Calculated properties

ordered PdSe$_{1.5}$S$_{0.5}$ (P2$_{1}$, No. 4)
functional: PBE+rVV10L
electronic density of states near the Fermi level (within about 0.4 eV): 0.225 states/eV per atom

PtPdSe4 (P2/m), I substituting for Se (next to 1 Pd and 2 Pt), 1 in 16
functional: PBE+D3(BJ)
electronic density of states near the Fermi level (within about 0.4 eV): 0.387 states/eV per atom

MgSc2Ga2 (P4/mbm)
functional: GGA-PBEsol
electronic density of states near the Fermi level (within about 0.4 eV): 0.701 states/eV per atom

FeNi (Pm$\bar{3}$m, No. 221)
functional: GGA-PBEsol
electronic density of states near the Fermi level (within about 0.4 eV): 1.503 states/eV per atom
spin polarization near the Fermi level: -77.78 %
highest spin magnetic moment among all atomic sites: 2.691 Bohr magnetons
expt.: Fe0.5Ni0.5 (alloy, Fm-3m): ordered moment = 2.6 μB (for Fe, neutron diffraction and magnetometry)

Ba$_{2}$Bi$_{2}$Mn$_{2}$O (P6$_{3}$/mmc, No. 194), Ga on the Mn site, 25% Ga
functional: r2SCAN+rVV10
remark: not the ground state
electronic density of states near the Fermi level (within about 0.4 eV): 0.191 states/eV per atom
spin polarization near the Fermi level: -32.18 %
net μ$_{spin}$ per cell: 14.76 Bohr magnetons
highest spin magnetic moment among all atomic sites: 3.736 Bohr magnetons

Ge$_{2}$Ni$_{3}$Ru$_{5}$Si$_{2}$ (Pm, No. 6)
functional: r²SCAN
electronic density of states near the Fermi level (within about 0.4 eV): 0.729 states/eV per atom
alloy formation enthalpy from the Pmn21 parent compounds Ni$_{4}$GeSi and Ru$_{4}$GeSi: 18.98 meV/atom

PtTe (R$\bar{3}$m, No. 166), under -1% of biaxial strain in the (0001) plane
functional: GGA-PBE
electronic density of states near the Fermi level (within about 0.4 eV): 0.481 states/eV per atom

ordered Hf$_{0.5}$Zr$_{0.25}$Ti$_{0.25}$N (P$\bar{1}$, No. 2)
functional: r²SCAN
electronic density of states near the Fermi level (within about 0.4 eV): 0.365 states/eV per atom

O3-NaO$_{2}$Ti, neutral Na antisite on the Ti site, 28-atom cell
functional: PW91
electronic density of states near the Fermi level (within about 0.4 eV): 0.313 states/eV per atom
spin polarization near the Fermi level: 29.86 %
net μ$_{spin}$ per cell: 2.909 Bohr magnetons
highest spin magnetic moment among all atomic sites: 0.422 Bohr magnetons

HfTi4N5 (C2/m)
functional: LDA
electronic density of states near the Fermi level (within about 0.4 eV): 0.392 states/eV per atom

ZrWC (P3m1)
functional: LAK
electronic density of states near the Fermi level (within about 0.4 eV): 0.369 states/eV per atom

Ti3VAl2C2 (P3m1)
functional: GGA-PBEsol
electronic density of states near the Fermi level (within about 0.4 eV): 0.447 states/eV per atom